DFT results

| Crystal | Symmetry | System | Theory | Remark | Result |
|---|---|---|---|---|---|
| AsOF | Pna2_1, #33 | - | r2SCAN+D3(BJ) | - | calculated band gap E_g 4.6 eV |
| Al2InAg3Se6 | I-4, #82 | - | HSE06 hybrid DFT | - | heat of formation -0.7 eV/atom |
| PdInAu2Sb2 | R3m, #160 | - | PET-OMat-S (machine-learned potential) | - | volume 24 A^3/atom |
| Pb3PtBa | I4mm, #107 | - | HSE06 hybrid DFT | - | bulk modulus 54 GPa |
| InAl4N3As2 | I-4m2 | - | GGA-PBEsol | - | volume 15 A^3/atom |
| VP2 (vanadium diphosphide) | C2/m, #12 | -0.8% uniaxial strain along [001] | PET-MAD-S 1.6 (machine-learned potential) | - | lowest ω_opt(Γ) (< 0 if imaginary) 212.0 cm⁻¹ |
| Nb3HfC2N2 | P3m1, #156 | - | MACE-MPA-0 (machine-learned potential) | - | c44 97.81 GPa; VRH Poisson's ratio 0.304; polycrystalline longitudinal sound velocity 6.633 km/s; v_t (polycrystal) 3.521 km/s; Debye temperature Θ_D from the average sound velocity 518.0 K |
| SrLi2Te2 | P-3m1, #164 | - | mBEEF | - | heat of formation -1.5 eV/atom |
| In3GaS4Te2 | Cm | - | DFT-LDA | - | heat of formation -0.5 eV/atom |
| VCd2O4 | C2/m, #12 | - | HSE12 | - | magnetic moment per atom 0.1 Bohr magnetons per atom |
| Ge2TeSe4S2 | C2, #5 | - | rVV10 | - | lowest ω_opt(Γ) (< 0 if imaginary) 56.74 cm⁻¹ |
| InYF6 | Fm-3m, #225 | - | HSE06+BSE | - | binding energy of the first direct exciton 2.388 eV; lowest dipole-allowed exciton energy 6.344 eV; index of refraction at 589 nm (excitons included) 1.482 |
| HfNb2TaC4 | P3m1, #156 | - | HSE06 hybrid DFT | - | heat of formation -0.2 eV/atom |
| AuTa | Pm-3m, #221 | 1 + 1 superlattice | DFT-LDA | - | heat of formation 0.2 eV/atom |
| A15 RhNb3 | - | - | LAK | - | density of states N(E) averaged over approximately E_F ± 0.2 eV 0.567 states/eV per atom |
| Cd2HgS2Te | P3m1, #156 | - | Stillinger-Weber (force field) | - | volume 28 A^3/atom |
| Fe2RuOsP8 | C2/m, #12 | +2% uniaxial strain along [001] | r2SCAN meta-GGA | - | lowest ω_opt(Γ) (< 0 if imaginary) 123.7 cm⁻¹ |
| Sr6As3P | Cm, #8 | - | r2SCAN meta-GGA | doubtful: it relaxed to a cell whose proportions differ from the given one's by over 8% | harmonic mean of the directional hole effective masses 0.530 m_0; ω_max(Γ) of the simulation cell 231.4 cm⁻¹; E_mix (ref. Sr3P2 and Sr3As2, both P-3m1) 1.383 meV atom⁻¹ |
| NiCoTa | Imma, #74 | - | SevenNet-l3i5 (machine-learned potential) | - | volume 13 A^3/atom |
| Mo2TiSb | P4_2/mmc, #131 | - | r2SCAN meta-GGA | - | density of states N(E) averaged over approximately E_F ± 0.2 eV 0.509 states/eV per atom |
| FeGe (iron germanide) | Pm-3m, #221 | - | GGA-PBEsol | doubtful | density of states N(E) averaged over approximately E_F ± 0.4 eV 0.607 states/eV per atom |
| Ba3LaN4 | I4/mmm | - | GGA-PBEsol | - | bulk modulus 72 GPa |
| ZnCaSi2N4 | I-4, #82 | - | HSE06 hybrid DFT | - | calculated band gap E_g 4.0 eV |
| CuIrLaCa | Amm2, #38 | - | r2SCAN+SOC | - | density of states N(E) averaged over approximately E_F ± 0.2 eV 0.552 states/eV per atom; average electron speed at the Fermi level 3.918 10⁵ m/s |